* monoclinic HfO2 (P21/c), complex of an oxygen vacancy defect and an oxygen vacancy defect, charge +1, spin 1/2, on the O site with 4 Hf at a mean 2.20 Å and the O site with 3 Hf at a mean 2.08 Å, about C1 symmetry, nucleus: Hf with 6 O at 2.04 to 2.22 Å, 6.28 Å from the atom with the most spin: HSE06 hybrid DFT (remark: hardly checked against measurements for such a metal; the orbital term is left out, and may be large; the isotropic part lacks core polarization) smallest-magnitude principal value of the ¹⁷⁷Hf hyperfine tensor 40.6 MHz, ¹⁷⁷Hf HFC principal value Aii (second largest in magnitude) 42.7 MHz, principal component of A(¹⁷⁷Hf) with the largest absolute value 55.8 MHz